1. CuInSb2Se5 (space group Cmc21): r2SCAN+rVV10 m*h,a 0.31 m₀, m*h,∥c 1.4 m₀
2. Sr2(PO4)I (space group P21/c): r2SCAN hole eff. mass (b direction) 0.62 m₀, m*h,∥c 6.2 m₀